DFT results

[LDA] Nb2VMo in Fm-3m, neutral Mo-on-V antisite, 32-atom cell, from the pure elements (remark: doubtful: it includes the strain energy of another functional's geometry): energy of formation = -0.47 eV
[PET-OMat-S (machine-learned potential)] Hf2ZrFe4Ge4 in C2/m, neutral Zr-on-Hf antisite, 33-atom cell, from the pure elements: energy of formation = -0.17 eV
[SevenNet-l3i5+D3(BJ) (machine-learned potential)] tetragonal TaNbO4 in I41, no. 80, neutral vacancy on the oxygen sublattice (VO) (site 4 of 4), 24-atom simulation cell, with respect to the elemental phases: energy of formation = 5.46 eV
[r2SCAN] rhombohedral KNaPb2Br6 in R3, no. 146, neutral sodium on the lead site (NaPb) (site 1 of 2), 30-atom simulation cell, with respect to the elemental phases: energy of formation = 0.17 eV